Computed values

Within RPBE on r2SCAN+rVV10 geometries, a shorted metal-ferroelectric-metal structure of Pca2_1 Hf0.5Zr0.5O2(001) with N-terminated TiN(111) as top and bottom electrodes (monodomain ordered-alloy film 8 cation layers thick, rock-salt TiN strained into registry with it, atomically sharp interfaces, cubic fluorite taken as zero polarization, H added to the top interface at 1/2 per outermost cation, P_down state (away from the top electrode)) (remark: not checked against measurements; an electrode reconstructed; an electrode reconstructed in the reference capacitor) is found to have a Φn(top interface) − Φn(stoichiometric top interface) of -0.64 eV.